Simulation summary

formula; space group; system; theory; remark; result
WSi2; -; surface step with line direction [1-11] on the (110) plane, C11b-type, (4 3 -1) vicinal surface, terrace width 13.7 Å, unreconstructed one-layer-high step, edge termination most stable in PBEsol at mid-range μ, lowest-coordinated Si with CN = 5, stoichiometric step, Si site with CN = 5 (cutoff 3.13 Å); DFT-PBEsol; -; "outward displacement from the bulk site (normal to the vicinal surface) -0.01 Å; mean change in its bond lengths from the bulk -2.2 %"
PbSe; Fm-3m, cubic; (111) surface plane, asymmetric 17.8 Å slab cleaved across an interlayer gap of 1.78 Å to expose selenium and lead faces, positions optimized in the 1×1 cell, lead face, Pb atom nearest the vacuum; DFT-r2SCAN; may depend on the slab's thickness; "outward displacement from the bulk site 0.35 Å; lateral displacement from the bulk site 0.00 Å; Bader charge 0.61 e; shortest Pb-Se distance 2.897 Å"